DFT results

Crystal; Symmetry; Theory; Result
Ga1 La1 Ni2; R-3m; r²SCAN; "Ni NQCC (absolute value) 22.0 MHz; highest Ni NQR frequency 11.0 MHz; principal EFG component V_zz at the Ga site 11.3 ×10²¹ V/m²; η_Q(Ga) 0.00; Ga NQCC (absolute value) 46.8 MHz; highest Ga NQR frequency 23.4 MHz"
Li1 O12 P4 Sb1; C2/c; r²SCAN; "Sb NQCC (absolute value) 103 MHz; highest Sb NQR frequency 28.4 MHz"